Crystal & System & Functional & Remark & Result \\
\hline
zinc-blende SiC & N-H pair (N$_{\mathrm{C}}$–H$_{\mathrm{i}}$), 3C polytype, charge 0, C2v symmetry & r2SCAN meta-GGA & - & mean distance from H to 2 Si neighbours (for the defect's H) 1.701 Å; mean distance from N to 2 Si neighbours (for the defect's N) 1.855 Å; net spin moment 0 μB \\
substitutional F at the O site in a-InGaZnO with In:Ga:Zn = 2:3:1 & site: O, original coordination: 2 Ga (1.87, 1.93 Å) + 1 In (2.18 Å), Fermi level: CBM, reference states: ½F$_2$ and ½O$_2$ & HSE06 hybrid DFT & a learned potential made the glass; not checked against measurements; one site in one model & formation energy (charge -1) 1.57 eV \\
Ge(110) with one H on every top Ge atom after H→Cl exchange of 6.6 per nm² & 1.36 nm² supercell & RPBE//r²SCAN+rVV10 & r2SCAN+rVV10 missed its lab check on level shifts & shift of the vacuum level from the unmodified surface (against the potential deep in the slab) 1.48 eV \\
Pca2₁ Hf$_{0.5}$Zr$_{0.5}$O$_2$ with Y on 6.25% and W on 3.12% of the cation sites & unstressed, one Zr$_{15}$Hf$_{14}$Y$_2$WO$_{64}$ SQS, uniform polarization inversion, polar → tetragonal → reversed polar & r2SCAN meta-GGA & the same calculation in r2SCAN+rVV10 missed its lab check; real films switch at far lower fields & intrinsic coercive field from the path's steepest slope (forward) 11.6 MV/cm; intrinsic coercive field from the path's steepest slope (backward) 10.0 MV/cm \\